DFT results

Calculations on the etch step *Ta + *OH + HF(g) + HF(g) → *Ta-F + HF(g) + H2O(g) (HF turning OH into H2O, with a second HF as the proton's relay) on OH-functionalized amorphous Ta2O5 at 4.7 OH/nm² (at a site with one Ta that starts bonded to O at 1.88, O at 1.89, O at 1.90, O at 1.91 and O at 2.05 Å, 1.27 nm² cell) with HSE06-D3(BJ)//r2SCAN+rVV10 (remark: one patch of a glass that a learned potential made; the surface is metastable, as it has a lower form) yield an E_LUMO of the reacted slab (E_vac = 0, any gas product removed) of -3.05 eV.

Calculations on the reaction Ga(CH3)2* + H* → GaCH3* + CH4(g) (elimination from an adsorbed fragment; the group's CH3 leaves with the other site's H) at the two atoms of one dimer (Ge-Ga(CH3)2 and Ge-H) on Si(001) 2x1 (rest of the surface covered with H) (A_cell = 2.36 nm²) with HSE06-D3(BJ)//r2SCAN+rVV10 (remark: its k-points omit Γ, so the gap may be too wide) yield a post-reaction slab LUMO (vs. vacuum, any volatile product removed) of -2.99 eV.

Calculations on the reaction O-H* + AlMe3 → O-AlMe2* + CH4 (first ligand exchange) on Si(111), with one OH on each top Si atom (A_cell = 1.15 nm²) with HSE06-D3(BJ)//r2SCAN+rVV10 (remark: its k-points omit Γ, so the gap may be too wide) yield a post-reaction slab LUMO (vs. vacuum, any volatile product removed) of -3.57 eV.